NbCl5 (#12) was studied in RPBE//rev-vdW-DF2 (remark: not checked against measurements; has imaginary modes), where its harmonic-phonon reaction free energy for formation from solid Nb and Cl2 gas (200 °C, 1 bar) equals -0.883 eV per atom, its harmonic-phonon reaction free energy for formation from solid Nb and Cl2 gas (300 °C, 1 bar) equals -0.821 eV per atom and its harmonic-phonon reaction free energy for formation from solid Nb and Cl2 gas (400 °C, 1 bar) equals -0.759 eV per atom.
(cyclopentadienyl)tris(dimethylamido)hafnium adsorbed on a full inhibitor layer of pyridine (bound by pyridine → pyridine*; 2.5 per nm²), less one molecule per cell, on clean Ru(0001) surface (1.57 nm² cell) was studied in transition-state theory on rev-vdW-DF2//r2SCAN+rVV10 (remark: not checked against measurements; with estimated vibrations), where its Arrhenius activation energy of molecular desorption at 250 °C equals 1.76 eV, its log10 of the rate coefficient for molecular desorption in s⁻¹ at 150 °C equals 2.9, its log10 of the rate coefficient for molecular desorption in s⁻¹ at 250 °C equals 6.9 and its log10 of the rate coefficient for molecular desorption in s⁻¹ at 350 °C equals 9.6.
Within r2SCAN ΔSCF on HSE06 geometries, a C atom (bonded to 1 O at 1.57 Å and 3 Si at 1.92 to 2.00 Å; 2.0 Å from the defect's centre; 0.8 Å into the 4H-SiC from the interface at the C face (000-1) of 4H-SiC) at interstitial H (charge +1; 0.8 Å into the amorphous SiO2 from the interface at the C face (000-1) of 4H-SiC) in a stack of nitrided SiO2 film on the polar 4H-SiC surfaces (remark: atoms' shifts narrowly missed their lab check; one small model of the interface) is found to have a C 1s chemical shift relative to the same atom in the absence of the defect of 0.84 eV.
an interstitially incorporated N2 molecule in amorphous InGaZnO4 prepared by melt quenching at 3 K/ps (charge 0, as an N2 molecule, with N bonded to no metal, and N bonded to no metal) was studied in DFT-r2SCAN (remark: a learned potential made the glass), where its nitrogen–nitrogen bond length equals 1.097 Å, its ω_max of the defect (harmonic, host fixed) equals 2352 cm^-1 and its average Bader effective charge of the N in question equals -0.06 e.
a single gas-phase pair of neutral Lu and Tl atoms (lowest electronic state found, head-on collision, by centre-of-mass energy) was studied in scalar-relativistic PBE0 (remark: not checked against measurements), where its distance of closest approach r0 at E = 300 eV equals 1.013 Å, its distance of closest approach r0 at E = 1000 eV equals 0.773 Å and its distance of closest approach r0 at E = 3000 eV equals 0.585 Å.
Within r2SCAN+rVV10, the etch step (*Si)(*SiF)2SiF + MeOH(g) → (*Si)(*SiF)2Si(OCH3) + HF(g) (MeOH replacing F) on Si(110) surface with each topmost Si atom bonded to one F atom (1.25 nm² cell) (remark: its k-points omit Γ, so the gap may be too wide) is found to have a slab HOMO energy vs. vacuum before the reaction step of -7.02 eV, an E_LUMO (slab, before reaction, vs. vacuum) of -5.02 eV and an E_HOMO − E_vac of the slab (after the step, any gaseous product desorbed) of -6.53 eV.
Within r2SCAN+rVV10, a substrate-free HfO2 film 10 cation layers thick, cut parallel to the (111) plane of the monoclinic P21/c crystal (bare) (remark: not checked against measurements; the k-mesh can miss a band edge) is found to have an electron affinity from the bulk CBM, averaged over both surfaces of 2.84 eV.
Within ωB97M(2)//PBE0-D3(BJ), the gas-phase reaction Sc(MeCp)3 → Sc(cyclo[C(CH2)CHCHCHCH])(MeCp) + MeCpH (MeCpH: 1-methylcyclopentadiene) (remark: not checked against measurements) is found to have an enthalpy change for the reaction at 298 K of 206.8 kJ/mol.
Within DFT-PBEsol, layered hexagonal (held flat) Al0.67Sc0.33N with B on 16.7% of the cation sites (clamped to the wurtzite phase's (0001) plane at -3% biaxial strain, one quasi-random Al24Sc16B8N48 cell) (remark: not checked against measurements) is found to have a ΔE vs. wurtzite film of 239.9 meV per formula unit.
Within DD-PBE0 on HSE06 geometries, Co substituting for Ga in wurtzite GaN (#186) (charge -1, spin 3/2, about C3v symmetry, nucleus: Ga with 4 N at 1.91 to 1.96 Å, 3.18 Å from the atom with the most spin, mean of 6 alike) (remark: the isotropic part lacks core polarization) is found to have a Fermi contact term for ⁶⁹Ga of 3.17 MHz and a Ga-69 dipolar hyperfine constant A_dip (A∥ = A_iso + 2A_dip) of -0.50 MHz.
Within scalar-relativistic r2SCAN, a single gas-phase pair of neutral Co and Re atoms (lowest electronic state found, positive if the Re end is positive) is found to have a dipole at 0.3 Å internuclear separation of -1.02 D, a dipole at 0.35 Å internuclear separation of -1.14 D, a dipole at 0.4 Å internuclear separation of -0.67 D, a dipole at 0.45 Å internuclear separation of -0.39 D, a dipole at 0.5 Å internuclear separation of -0.26 D and a dipole at 0.6 Å internuclear separation of 5.30 D.
Within DFT-r2SCAN, zinc blende Zn0.67Mg0.33O with uncompensated vacancies on 2.08% of the O sites (stress-free, one quasi-random Zn32Mg16O47 cell) (remark: not checked against measurements) is found to have a total energy difference with respect to the wurtzite phase of 27.3 meV per formula unit.
W (#229) (in biaxial tension in (111), equal strains in the plane, free along its normal) was studied in DFT-r2SCAN, where its d(W–W) of the most stretched bond at a biaxial strain of 0% equals 2.743 Å, its d(W–W) of the most stretched bond at a biaxial strain of 0.8% equals 2.760 Å, its d(W–W) of the most stretched bond at a biaxial strain of 2% equals 2.787 Å, its d(W–W) of the most stretched bond at a biaxial strain of 4% equals 2.832 Å, its d(W–W) of the most stretched bond at a biaxial strain of 6% equals 2.879 Å and its d(W–W) of the most stretched bond at a biaxial strain of 8% equals 2.926 Å.
Within PBEsol ΔSCF on r2SCAN+rVV10 geometries, a Zr atom (bonded to 4 N) of intact adsorbed Zr(NMe2)4 on clean Mo(110) surface (coverage 0.89 per nm²) (remark: not checked against measurements; less sure for a transition metal in a compound) is found to have a core-level Zr 3d5/2 binding-energy shift (relative to Zr bonded to 4 N in gaseous Zr(NMe2)4, after adding the adsorbate-free surface's work function) of -0.55 eV.
Within r2SCAN with HSE06 band edges, interstitial O in GaAl7N8 (Cm) (an ordered alloy, with the pure elements as reservoirs) (remark: a lower state may be missing; not checked against measurements) is found to have a formation energy (EF = Eg/2) of 1.32 eV and a most stable charge state with the Fermi level at midgap of 0.00 e.
Within DFT-HSE06, B-substituted wurtzite GaN (20.8% cation-site substitution) (stress-free, one quasi-random Ga38B10N48 cell, single domain) (remark: not checked against measurements) is found to have a piezoelectric coefficient e31 of -0.47 C/m², a piezoelectric coefficient e15 of -0.24 C/m² and an effective thin-film piezoelectric coefficient e31,f of -0.52 C/m².
Within HSEsol, Ca substituting for Ga in beta-Ga2O3 (in its lowest form at each charge) (remark: the supercell may bias an open shell's anisotropy; not checked against measurements) is found to have a rate of change of formation energy with (001) in-plane biaxial tensile strain at charge 0 of -198 meV/% and a formation energy change per unit tensile strain under [100] uniaxial stress, defect charge 0 of -35 meV/%.
Within DFT (LDA), anatase (TiO2)_8 containing 5 substitutional Sn at Ti positions (one quasi-random cell, stress-free, space group P2, the ideal anatase cell's axes a ≤ b) (remark: not checked against measurements; includes local shifts around the defects) is found to have a site-averaged Ti polar displacement δa of 0.004 Å, a b component of the average Ti polar displacement of 0.004 Å, a mean Ti polar displacement ⟨uc⟩ of 0.000 Å and an ionic polarisation using formal charges of 0.1 μC/cm².
Within ωB97M-V/SMD//B3LYP-D4 with 12 explicit outer waters, [Mn(NH3)2(OH)(H2O)3]⁺(aq) (octahedral, sextet) is found to have a sum of IAO charges on the outer-shell water molecules of 0.08 e.
Tricarbonyl(trimethylenemethane)ruthenium adsorbed on a full inhibitor layer of hexafluoroacetylacetone (enol) (bound by Hhfac → C5HO2F6* + ½ H2; 2.7 per nm²), less one molecule per cell, on bare Cu(111) (1.48 nm² cell) was studied in transition-state theory on optB88-vdW//r2SCAN+rVV10 (remark: not checked against measurements; the inhibitors move aside, over an unknown barrier; with estimated vibrations), where its Arrhenius activation energy of molecular desorption at 250 °C equals 0.75 eV, its log10 of the rate coefficient for molecular desorption in s⁻¹ at 150 °C equals 8.6, its log10 of the rate coefficient for molecular desorption in s⁻¹ at 250 °C equals 10.4 and its log10 of the rate coefficient for molecular desorption in s⁻¹ at 350 °C equals 11.5.
the dissociation of adsorbed Al(CH3CH(CH2)CH3)3F into adsorbed Al(CH3CH(CH2)CH3)3 and F on Al-terminated Al3Ti(110) was studied in harmonic transition-state theory on RPBE//rev-vdW-DF2 (remark: only an estimate, as no saddle converged), where its log10(k1/s⁻¹), forward step, T = 200 °C equals 5.5, its log10(k1/s⁻¹), forward step, T = 300 °C equals 6.8, its log10(k1/s⁻¹), forward step, T = 400 °C equals 7.8 and its base-10 logarithm of the per-site reverse rate constant in s⁻¹ at 300 °C and unit coverages equals 13.1.
Within ωB97M-V/C-PCM//B3LYP-D4, the aqueous reaction H3PO4 + Ti(OH)3(OTiF3) → TiF3(OP(O)(OH)2) + Ti(OH)4 (undissociated molecules at 1 mol/L in pure water, no explicit solvent) (remark: checked against only a few measurements) is found to have a reaction free energy at 25 °C of 30.0 kJ/mol.
Within DFT-r2SCAN, F trapped at a vacancy of Pd in Pd2Si (#189) (the lowest of the inequivalent Pd sites, F next to 1 Si, including the vacancy's formation, F taken from HF with release of H2, removed Pd referred to the pure element) (remark: not checked against measurements) is found to have a solution energy E_sol excluding zero-point energy of 2.17 eV and an E_sol (with ZPE) of 2.11 eV.
Within RPBE on rescaled r2SCAN geometries, an excess hydrogen atom in a-Pd78Cu6Si16 (in one cell, at the most stable site, with nearby atoms Pd 1.80, Pd 1.84, Pd 1.92, Pd 1.99 Å away, without zero-point energy) (remark: the same calculation in r2SCAN missed its lab check on diffusion barriers; a learned potential made the glass) is found to have a solution energy E_sol at the lowest-energy site (per atom, referenced to H2 gas) of -0.10 eV.
the gas-phase dissociation SnMe3Br⁺ → SnMe3 + Br⁺ was studied in ωB97M-V//ωB97X-D3(BJ) (remark: not checked against measurements), where its energy of dissociation at 0 K equals 6.26 eV.
the gas-phase electron–PtCl2 collision process yielding the PtCl⁺ fragment ion, a neutral Cl atom and 2 free electrons was studied in r2SCAN-D4//ωB97X-D3(BJ) (remark: not checked against measurements), where its thermodynamic energy threshold E_thr at 0 K equals 13.49 eV.
monoclinic (P21/c) Hf0.5Zr0.5O2 with Al on 12.5% and Si on 6.25% of cation sites and compensating vacancies on 3.12% of O sites (stress-free, one quasi-random Hf13Zr13Al4Si2O62 cell) was studied in r2SCAN+rVV10, where its effective coordination number of Al equals 5.0, its average bond length of Al equals 1.884 Å, its effective coordination number of Hf equals 6.2, its average bond length of Hf equals 2.104 Å, its effective coordination number of Zr equals 6.3 and its average bond length of Zr equals 2.121 Å.
Within unimolecular rate theory on ωB97M-V//PBE0-D3(BJ), gaseous Mo(CO)6 (10 Pa in 100 Pa of N2) (remark: this method missed its lab check on main-group rates) is found to have a log₁₀ k_uni,tot (s⁻¹), upper bound for one-step decomposition at T = 100 °C of -2.9, a log₁₀ k_uni,tot (s⁻¹), upper bound for one-step decomposition at T = 200 °C of 1.6, a log₁₀ k_uni,tot (s⁻¹), upper bound for one-step decomposition at T = 300 °C of 4.4, a log₁₀ k_uni,tot (s⁻¹), upper bound for one-step decomposition at T = 400 °C of 5.6 and a temperature giving an upper bound of 0.01 s⁻¹ on the total first-order rate constant for one-step unimolecular decomposition of 115 °C.
Within DFT-r2SCAN, a Ga atom (neighbours O at 1.82, 1.82 and 1.90 Å; H at 1.98 Å; nearest metal Ga at 2.73 Å; 1.61 Å from the defect) at an O vacancy holding one H (charge 0; as H on metal; the missing O was bonded to 3 Ga and 1 Zn; nearest metals Ga at 1.6 Å, Ga at 1.9 Å, Ga at 2.3 Å, Zn at 2.7 Å and Ga at 3.4 Å) in amorphous Ga-Zn oxide (Ga:Zn = 5:1) (remark: a learned potential made the glass; this form is never the stable one in HSE06) is found to have a s-projected atomic spin population (PAW sphere) of 0.026 electrons, a l = 1 projected spin population in the atom's PAW augmentation sphere of 0.044 electrons and a nd↑ − nd↓ in the atom's PAW sphere of 0.019 electrons.
Within harmonic transition-state theory on RPBE//rev-vdW-DF2, decomposition of adsorbed RhCl(CO)2 to adsorbed RhCl(CO) and adsorbed CO on Rh(111) with 9.9 preadsorbed Si atoms per nm² (1.01 nm² cell) (remark: a pose with a barely broken bond is lower; an adsorbed state may be short-lived; it may split as it lands; may be too fast, as any rise to the separated fragments isn't counted) is found to have a log10(k1/s⁻¹), forward step, T = 200 °C of 13.0, a log10(k1/s⁻¹), forward step, T = 300 °C of 13.1 and a log10(k1/s⁻¹), forward step, T = 400 °C of 13.1.
Within HSE06-D3(BJ)//r2SCAN+rVV10, an inhibitor layer of 3-hexyne (bound by hexyne + H* → C6H11*) on Cu2O(100) with a bridging OH density of 5.6 nm⁻², as a model of the native oxide on Cu (1.43 nm² cell) (remark: r2SCAN+rVV10 missed its lab check on layers' densities and losses; this layer may not form) is found to have a saturation coverage, until sites run out or further molecules gain over 0.5 eV less than the first of 2.8 molecules per nm².
Within DFT-HSE06, P substituting for Mg in tetragonal MgF2 is found to have a zero-phonon line for hole capture in charge state 0 of 6.38 eV, a structural relaxation energy after a defect of charge 0 captures a hole of 3.05 eV, a mean energy of the phonons coupled to hole capture by a centre of charge 0 of 41 meV, a lower bound on the electron–phonon coupling strength (Huang–Rhys S) for hole capture at defect charge 0 of 74.3, a classical barrier ΔEb for non-radiative hole capture in the 0 charge state of 0.91 eV and an emission maximum assuming radiative hole capture by a center of charge 0 of 3.33 eV.